{"formula": "monoclinic C10H10AuN2O2S8", "sg": "P21/c, No. 14", "xc": "r2SCAN+rVV10", "plasma energy ħω_p [eV]": 0.62, "square root of the mean-square Fermi velocity [×10⁵ m/s]": 1.23, "product of electrical resistivity ρ and carrier mean free path λ [×10⁻¹⁶ Ω m²]": 161, "lowest free-carrier plasma energy [eV]": 0.10, "largest intraband plasma frequency [eV]": 0.99, "best-axis ρλ [×10⁻¹⁶ Ω m²]": 63.3}